Simulation summary

(La, W) co-doped anatase TiO2 (2 La_Ti + 1 W_Ti in 16 f.u.), space group P1, fully optimized lattice, most stable atomic arrangement found, axes referred to ideal anatase with a ≤ b
functional: PBEsol on r2SCAN+rVV10 geometries
remark: not checked against measurements
average titanium Born charge along a: 6.25 e
avg. Ti Born effective charge (BEC, bb component): 6.08 e
mean cc component of the Born effective charge tensor of Ti: 5.22 e
average tungsten Born charge along a: 8.54 e
avg. W Born effective charge (BEC, bb component): 6.90 e
mean cc component of the Born effective charge tensor of W: 7.50 e